| Compound | Symmetry | Case | Functional | Remark | Result |
|---|---|---|---|---|---|
| ZrTi3Sb2P2 | P3m1, no. 156 | - | r2SCAN | - | N(E) within ~0.2 eV of EF 0.327 states/eV per atom |
| Mg2Cd3SSe4 | R3m | +0.75% biaxial strain in the (0001) plane | PBEsol | doubtful | static relative permittivity 9 |